DFT results

crystal	system	functional	remark	log10 of the rate constant in cm³ molecule⁻¹ s⁻¹ (100 °C, high-pressure limit)	log10 of the rate constant in cm³ molecule⁻¹ s⁻¹ (200 °C, high-pressure limit)	log10 of the rate constant in cm³ molecule⁻¹ s⁻¹ (300 °C, high-pressure limit)	log10 of the rate constant in cm³ molecule⁻¹ s⁻¹ (400 °C, high-pressure limit)
the gas-phase protolysis MgCp2 + CH3OH → Mg(CH3O)Cp + CpH	-	transition-state theory with Eckart tunneling on PW6B95-D3(BJ)//ωB97X-D3(BJ)	the same calculation in ωB97M-V missed its lab check on rates	-16.9	-16.2	-15.7	-15.3
gas-phase protolysis Ni(EtCp)2 + HI → Ni(EtCp)I + EtCpH	EtCpH: 1-ethylcyclopentadiene	transition-state theory with Eckart tunneling on PBE0-D3(BJ)//ωB97X-D3(BJ)	the same calculation in ωB97M-V missed its lab check on rates	-18.2	-17.3	-16.7	-16.3
gas-phase proton-transfer reaction Ti(CH3)Cl3 + CH3OH → Ti(CH3O)Cl3 + CH4	-	transition-state theory with Eckart tunneling on r2SCAN-D4//ωB97X-D3(BJ)	the same calculation in ωB97M-V missed its lab check on rates	-16.3	-16.0	-15.8	-15.6
gas-phase proton-transfer reaction TiBr3I + HI → TiBr2I2 + HBr	-	transition-state theory with Eckart tunneling on PBE0-D3(BJ)//ωB97X-D3(BJ)	the same calculation in ωB97M-V missed its lab check on rates	-19.9	-18.4	-17.4	-16.6
the gas-phase ligand exchange Ti(CH3)2Cl2 + Al(CH3)3 → Ti(CH3)3Cl + Al(CH3)2Cl	-	transition-state theory with Eckart tunneling on PW6B95-D3(BJ)//ωB97X-D3(BJ)	not checked against measurements; a lower saddle may exist; overstated, as the saddle lies below the reactants	-11.7	-12.1	-12.6	-12.9
vapor-phase ligand metathesis of SiHCl3 with Ga(CH3)3 giving SiHCl2CH3 and Ga(CH3)2Cl	-	transition-state theory with Eckart tunneling on ωB97M-V//ωB97X-D3(BJ)	not checked against measurements	-28.8	-25.9	-24.0	-22.6
gas-phase proton-transfer reaction SiH2Cl2 + CH3CH2OH → SiH2ClOCH2CH3 + HCl	-	transition-state theory with Eckart tunneling on PBE0-D3(BJ)//ωB97X-D3(BJ)	the same calculation in ωB97M-V missed its lab check on rates; part of the path wasn't followed, so the barrier may be higher	-18.9	-18.1	-17.5	-17.1
protolysis of Nb(N(CH3)2)5 by N2H4 in the gas phase, giving Nb(N(CH3)2)4(NH2NH) and HN(CH3)2	-	transition-state theory with Eckart tunneling on ωB97M-V//ωB97X-D3(BJ)	this method missed its lab check on rates	-20.2	-19.3	-18.7	-18.2
the gas-phase protolysis WOF4 + H2O2 → WO(OOH)F3 + HF	-	transition-state theory with Eckart tunneling on ωB97M-V//ωB97X-D3(BJ)	this method missed its lab check on rates	-18.2	-17.3	-16.7	-16.2
gas-phase proton-transfer reaction GeH4 + (CH3)3CNH2 → GeH3NHC(CH3)3 + H2	-	transition-state theory with Eckart tunneling on PBE0-D3(BJ)//ωB97X-D3(BJ)	the same calculation in ωB97M-V missed its lab check on rates	-38.6	-33.4	-29.9	-27.4
gas-phase proton-transfer reaction SiH2Cl2 + CH3C(O)OH → SiHCl2OC(CH3)(O) + H2	-	transition-state theory with Eckart tunneling on PW6B95-D3(BJ)//ωB97X-D3(BJ)	the same calculation in ωB97M-V missed its lab check on rates	-25.2	-23.2	-21.8	-20.8
vapor-phase ligand metathesis of SiH(CH2CH3)2(CH3) with Zn(C2H5)2 giving SiH(CH2CH3)3 and Zn(C2H5)(CH3)	-	transition-state theory with Eckart tunneling on PBE0-D3(BJ)//ωB97X-D3(BJ)	not checked against measurements	-41.6	-36.4	-33.0	-30.5